{"formula": "PbZnSe2", "sg": "P4/mmm", "xc": "DFT (PBEsol)", "volume per atom [Å3/atom]": 23.7}
{"formula": "tetragonal HfZrNb2Ga2", "sg": "P4/nmm, #129", "xc": "DFT (PBEsol)", "volume per atom [Å3/atom]": 18.2}
{"formula": "ScCrO4", "sg": "I41/amd", "case": "started as Fddd", "xc": "r2SCAN meta-GGA", "volume per atom [Å3/atom]": 11.7}
{"formula": "monoclinic SbIn3Te6", "sg": "P21/m, #11", "xc": "SevenNet-l3i5+D3(BJ) (machine-learned potential)", "volume per atom [Å3/atom]": 31.9}